DFT results

Calculations on BaCaB4C4 (space group P4/mbm) with r2SCAN yield a mass density of 3.73 g/cm3, a ΔE vs. competing phases of 28 meV per atom, a cohesive energy of 6.29 eV per atom and a N(E_F) of 0.11 per eV per atom. Calculations on ReMnGe2 (space group P21/m, #11) with r2SCAN yield a mass density of 10.39 g/cm3, a ΔE vs. competing phases of 68 meV per atom, a cohesive energy of 4.64 eV per atom and a N(E_F) of 0.38 per eV per atom.